DFT results

formula & symmetry & theory & result \\
\hline
half-Heusler HfNiSn & F-43m & DFT (r2SCAN) & elastic constant (C11) 266 GPa; elastic constant (C12) 75.2 GPa; elastic constant (C44) 81.3 GPa \\
NbO5Ta & Cc, #9 & DFT (r2SCAN) & elastic constant (C44) 35.2 GPa; elastic constant (C55) 50.7 GPa; elastic constant (C66) 52.5 GPa; elastic constant (C15) 37.4 GPa; elastic constant (C25) 26.6 GPa; elastic constant (C35) 34.8 GPa \\
Ga4MgMnSe8 & P-4, #81 & r2SCAN+rVV10 and HSE06 & elastic constant (C16) 1.7 GPa \\
Ba2BiO6V & Cmc21, #36 & DFT (r2SCAN) & elastic constant (C11) 97.9 GPa; elastic constant (C12) 19.9 GPa; elastic constant (C13) 43.5 GPa; elastic constant (C22) 44.4 GPa; elastic constant (C23) 28.9 GPa; elastic constant (C33) 111 GPa \\
CuGe2P3 & Cc, #9 & DFT (r2SCAN) & elastic constant (C11) 185 GPa; elastic constant (C12) 50.1 GPa; elastic constant (C13) 39.8 GPa; elastic constant (C22) 182 GPa; elastic constant (C23) 40.1 GPa; elastic constant (C33) 188 GPa \\
BaGeHgSe4 & Ama2, #40 & r2SCAN+rVV10 and r2SCAN & elastic constant (C11) 45.5 GPa; elastic constant (C12) 19.4 GPa; elastic constant (C13) 25.8 GPa; elastic constant (C22) 51.9 GPa; elastic constant (C23) 22.5 GPa; elastic constant (C33) 69.0 GPa \\
ordered Sn0.5Ge0.5Te & R3m, #160 & r2SCAN+rVV10 and r2SCAN & elastic constant (C11) 64.3 GPa; elastic constant (C12) 23.3 GPa; elastic constant (C13) 15.3 GPa; elastic constant (C33) 28.8 GPa; elastic constant (C44) 13.5 GPa; elastic constant (C14) -4.1 GPa \\
CdHg2S3 & Cc, #9 & r2SCAN+rVV10 and r2SCAN & elastic constant (C46) -6.7 GPa \\
Au3P11 & Cm & DFT (r2SCAN) & elastic constant (C46) -1.0 GPa \\
BeHg2Te3 & Cmc21, #36 & r2SCAN+rVV10 and r2SCAN & elastic constant (C11) 76.0 GPa; elastic constant (C12) 38.5 GPa; elastic constant (C13) 27.7 GPa; elastic constant (C22) 78.7 GPa; elastic constant (C23) 28.5 GPa; elastic constant (C33) 92.2 GPa \\
Zn2AuGaTe4 & I-42m & r2SCAN+rVV10 and r2SCAN & elastic constant (C11) 75.0 GPa; elastic constant (C12) 45.4 GPa; elastic constant (C13) 45.2 GPa; elastic constant (C33) 72.7 GPa; elastic constant (C44) 31.0 GPa; elastic constant (C66) 32.2 GPa \\
ZnCr2TiO6 & R3 & r2SCAN+U and HSE06 & elastic constant (C15) -4.5 GPa \\
GaNi2SbZr2 & I-42d, #122 & DFT (r2SCAN) & elastic constant (C11) 257 GPa; elastic constant (C12) 77.5 GPa; elastic constant (C13) 76.4 GPa; elastic constant (C33) 252 GPa; elastic constant (C44) 76.5 GPa; elastic constant (C66) 77.2 GPa \\
SrCa2WO6 & R3 & DFT (r2SCAN) & elastic constant (C11) 203 GPa; elastic constant (C12) 99.7 GPa; elastic constant (C13) 70.3 GPa; elastic constant (C33) 141 GPa; elastic constant (C44) 47.3 GPa; elastic constant (C14) 3.0 GPa \\
Al4As4SeZn & R3m, #160 & DFT (r2SCAN) & elastic constant (C11) 138 GPa; elastic constant (C12) 45.6 GPa; elastic constant (C13) 37.1 GPa; elastic constant (C33) 146 GPa; elastic constant (C44) 36.5 GPa; elastic constant (C14) -12.4 GPa \\
Ag5AuF4 & Cm, #8 & DFT (r2SCAN) & elastic constant (C46) 0.7 GPa \\